Computed values

Within HSE06 hybrid DFT, Ge on Al's site in alpha-Al2O3 (R-3c) (net spin 1 μB at charge -2 and 0 μB at charge -3) (remark: one charge is never the lowest (negative U); such values missed their lab check) is found to have a reorganisation energy λ for q = -2, starting at the q = -3 equilibrium geometry of 1.63 eV, a Huang–Rhys factor in charge state -2, starting from the geometry of charge state -3 of 36, an effective phonon energy ħΩ in charge state -2, along the -2/-3 configuration coordinate of 38 meV, a reorganisation energy λ for q = -3, starting at the q = -2 equilibrium geometry of 1.65 eV, a Huang–Rhys factor in charge state -3, starting from the geometry of charge state -2 of 35 and an effective phonon energy ħΩ in charge state -3, along the -2/-3 configuration coordinate of 40 meV. Within r2SCAN meta-GGA, a Mn-on-Si substitution in 3C-SiC (net spin 3 μB at charge 0 and 4 μB at charge -1) (remark: such values missed their lab check) is found to have a reorganisation energy λ for q = 0, starting at the q = -1 equilibrium geometry of 0.31 eV, a Huang–Rhys factor in charge state 0, starting from the geometry of charge state -1 of 4.6, an effective phonon energy ħΩ in charge state 0, along the 0/-1 configuration coordinate of 59 meV, a reorganisation energy λ for q = -1, starting at the q = 0 equilibrium geometry of 0.33 eV, a Huang–Rhys factor in charge state -1, starting from the geometry of charge state 0 of 4.7 and an effective phonon energy ħΩ in charge state -1, along the 0/-1 configuration coordinate of 62 meV. The O interstitial neighboring the F interstitial in diamond cubic Si (Fd-3m, No. 227) (net spin 1 μB at charge 0 and 0 μB at charge -1, in a metastable form at charge -1) was studied in HSE06 hybrid DFT (remark: one charge is never the lowest (negative U); one charge would lose its carrier to a band; such values missed their lab check), where its reorganisation energy λ for q = 0, starting at the q = -1 equilibrium geometry equals 0.17 eV, its Huang–Rhys factor in charge state 0, starting from the geometry of charge state -1 equals 7.5, its effective phonon energy ħΩ in charge state 0, along the 0/-1 configuration coordinate equals 23 meV, its reorganisation energy λ for q = -1, starting at the q = 0 equilibrium geometry equals 0.13 eV, its Huang–Rhys factor in charge state -1, starting from the geometry of charge state 0 equals 5.6 and its effective phonon energy ħΩ in charge state -1, along the 0/-1 configuration coordinate equals 24 meV. A P-on-Si substitution neighboring a Ge-on-Si substitution in beta-Si3N4 (net spin 1 μB at charge 0 and 0 μB at charge -1, in a metastable form at charge -1) was studied in HSE06 hybrid DFT (remark: one charge is never the lowest (negative U); such values missed their lab check), where its reorganisation energy λ for q = 0, starting at the q = -1 equilibrium geometry equals 1.71 eV, its Huang–Rhys factor in charge state 0, starting from the geometry of charge state -1 equals 42, its effective phonon energy ħΩ in charge state 0, along the 0/-1 configuration coordinate equals 37 meV, its reorganisation energy λ for q = -1, starting at the q = 0 equilibrium geometry equals 1.32 eV, its Huang–Rhys factor in charge state -1, starting from the geometry of charge state 0 equals 31 and its effective phonon energy ħΩ in charge state -1, along the 0/-1 configuration coordinate equals 37 meV. Interstitial O in beta-Ga2O3 (C2/m) (net spin 0 μB at charge 0 and 1 μB at charge -1, in a metastable form at charge 0) was studied in r2SCAN meta-GGA (remark: one charge is never the lowest (negative U); such values missed their lab check), where its reorganisation energy λ for q = 0, starting at the q = -1 equilibrium geometry equals 2.12 eV. Within DD-r2SCAN, a Mg-on-Si substitution neighboring a F-on-O substitution in low quartz (SiO2) (net spin 0 μB at charge +1 and 1 μB at charge 0) (remark: it has rearranged away from the named sites; a lower electronic state was found; such values missed their lab check) is found to have a reorganisation energy λ for q = +1, starting at the q = 0 equilibrium geometry of 3.78 eV and a reorganisation energy λ for q = 0, starting at the q = +1 equilibrium geometry of 6.35 eV. Within HISS, a Sn-on-Hf substitution neighboring a C-on-O substitution in monoclinic HfO2 (P2_1/c, No. 14) (on the O site with 3 Hf neighbours at a mean 2.08 Å, net spin 1 μB at charge +1 and 2 μB at charge 0) (remark: one charge is never the lowest (negative U); the spin is unsure; from an extrapolated curve; such values missed their lab check) is found to have a reorganisation energy λ for q = 0, starting at the q = +1 equilibrium geometry of 4.83 eV. Te on O's site in wurtzite ZnO (P63mc) (net spin 1 μB at charge +1 and 0 μB at charge 0) was studied in DD-r2SCAN (remark: such values missed their lab check), where its reorganisation energy λ for q = +1, starting at the q = 0 equilibrium geometry equals 0.63 eV, its Huang–Rhys factor in charge state +1, starting from the geometry of charge state 0 equals 21, its effective phonon energy ħΩ in charge state +1, along the +1/0 configuration coordinate equals 23 meV, its reorganisation energy λ for q = 0, starting at the q = +1 equilibrium geometry equals 0.68 eV, its Huang–Rhys factor in charge state 0, starting from the geometry of charge state +1 equals 22 and its effective phonon energy ħΩ in charge state 0, along the +1/0 configuration coordinate equals 25 meV. A Fe-on-Y substitution in cubic Y2O3 (Ia-3, No. 206) (on the Y site with 6 O neighbours at a mean 2.28 Å, net spin 3 μB at charge +2 and 4 μB at charge +1) was studied in r2SCAN meta-GGA (remark: a lower electronic state was found; from an extrapolated curve; such values missed their lab check), where its reorganisation energy λ for q = +2, starting at the q = +1 equilibrium geometry equals 1.04 eV and its Huang–Rhys factor in charge state +2, starting from the geometry of charge state +1 equals 24. The Mo interstitial in ZB GaAs (net spin 1 μB at charge +1 and 0 μB at charge 0) was studied in r2SCAN meta-GGA (remark: such values missed their lab check), where its reorganisation energy λ for q = +1, starting at the q = 0 equilibrium geometry equals 0.15 eV, its Huang–Rhys factor in charge state +1, starting from the geometry of charge state 0 equals 11, its effective phonon energy ħΩ in charge state +1, along the +1/0 configuration coordinate equals 13 meV, its reorganisation energy λ for q = 0, starting at the q = +1 equilibrium geometry equals 0.16 eV, its Huang–Rhys factor in charge state 0, starting from the geometry of charge state +1 equals 10 and its effective phonon energy ħΩ in charge state 0, along the +1/0 configuration coordinate equals 14 meV. A Fe-on-Zr substitution in monoclinic ZrO2 (net spin 6 μB at charge +2 and 5 μB at charge +1) was studied in HSE06 hybrid DFT (remark: from an extrapolated curve; such values missed their lab check), where its reorganisation energy λ for q = +2, starting at the q = +1 equilibrium geometry equals 1.03 eV and its Huang–Rhys factor in charge state +2, starting from the geometry of charge state +1 equals 25. The H interstitial neighboring a Sc-on-Hf substitution in ZrHfO4 (Pc, No. 7) (net spin 0 μB at charge 0 and 1 μB at charge -1) was studied in HISS (remark: one charge is never the lowest (negative U); from an extrapolated curve; such values missed their lab check), where its reorganisation energy λ for q = -1, starting at the q = 0 equilibrium geometry equals 0.96 eV and its Huang–Rhys factor in charge state -1, starting from the geometry of charge state 0 equals 18. A N-on-O substitution neighboring a Mg-on-Zn substitution in ZnGaInO4 (P2/m, No. 10) (with its cations ordered, on the O site with 2 Ga + 2 Zn neighbours at a mean 2.03 Å, net spin 1 μB at charge +2 and 0 μB at charge +1, in a metastable form at charge +2) was studied in HSE06 hybrid DFT (remark: one charge is never the lowest (negative U); the pair isn't bound at some charges; such values missed their lab check), where its reorganisation energy λ for q = +2, starting at the q = +1 equilibrium geometry equals 1.37 eV, its Huang–Rhys factor in charge state +2, starting from the geometry of charge state +1 equals 34, its effective phonon energy ħΩ in charge state +2, along the +2/+1 configuration coordinate equals 37 meV, its reorganisation energy λ for q = +1, starting at the q = +2 equilibrium geometry equals 1.53 eV, its Huang–Rhys factor in charge state +1, starting from the geometry of charge state +2 equals 36 and its effective phonon energy ħΩ in charge state +1, along the +2/+1 configuration coordinate equals 39 meV. Within HISS, Ga on Al's site next to a vacancy of Al in wurtzite AlN (P63mc) (net spin 3 μB at charge 0 and 2 μB at charge -1) (remark: such values missed their lab check) is found to have a reorganisation energy λ for q = 0, starting at the q = -1 equilibrium geometry of 0.81 eV, a Huang–Rhys factor in charge state 0, starting from the geometry of charge state -1 of 12, an effective phonon energy ħΩ in charge state 0, along the 0/-1 configuration coordinate of 58 meV, a reorganisation energy λ for q = -1, starting at the q = 0 equilibrium geometry of 0.84 eV, a Huang–Rhys factor in charge state -1, starting from the geometry of charge state 0 of 12 and an effective phonon energy ħΩ in charge state -1, along the 0/-1 configuration coordinate of 61 meV. Rh on Ti's site in rutile TiO2 (P42/mnm) (net spin 3 μB at charge +2 and 2 μB at charge +1) was studied in HSE06 hybrid DFT (remark: depends on the cell's size; from an extrapolated curve; such values missed their lab check), where its reorganisation energy λ for q = +2, starting at the q = +1 equilibrium geometry equals 1.00 eV and its Huang–Rhys factor in charge state +2, starting from the geometry of charge state +1 equals 30. Within HISS, a vacancy of Te in ZnTe (F-43m) (net spin 1 μB at charge +1 and 0 μB at charge 0) (remark: one charge is never the lowest (negative U); from an extrapolated curve; such values missed their lab check) is found to have a reorganisation energy λ for q = +1, starting at the q = 0 equilibrium geometry of 0.97 eV.